Compound; Space group; System; Theory; Remark; ω_max(Γ) [cm^-1]
ordered Sc₂S₂Te₀.₅Se₀.₅; Imm2, No. 44; -; r²SCAN; without LO-TO splitting; 372
Ti4MoWC4; Pm; +0.75% biaxial strain in the (001) plane; r²SCAN; without LO-TO splitting; 700
ordered KMgAs₀.₅Sb₀.₅; P4mm, No. 99; -; PBEsol; without LO-TO splitting; 279
BiSeCl; Pmmn, No. 59; -; SevenNet-l3i5+D3(BJ) (machine-learned potential); without LO-TO splitting; 200